Computed values

Calculations on Ga3Ir4Ti (Im-3m) with r²SCAN (remark: the magnetic order is undecided) yield a largest atomic moment of 0.12 μB, a magnetisation of 0.05 T, a size of the spin polarisation at Fermi level of 29 % and a lead of parallel spins over the best other order of 1 meV per magnetic atom.